Na₂PtC₆N₆ (space group P-31m, #162) by HSE -> me* 3.42 m_e
C₈H₄As₂ (space group P2₁/c, #14) by rVV10 -> cell volume per atom 14.5 A^3/atom